When VMoGe$_4$ [#67] is calculated with r2SCAN, the V/N is 14.8 Å³ per atom.